Calculated properties

zincblende GaAs [F4̄3m], Wᵢ, charge +2, spin 1, about C3v symmetry, nucleus: As with 4 Ga at 2.50 to 2.53 Å and 1 W at 2.78 Å, 2.78 Å from the atom with the most spin, mean of 3 alike
functional: DD-PBE0 on HSE06 geometries
CQ(⁷⁵As): 28.9 MHz
Voronoi atomic spin population ρ: 0.085 electrons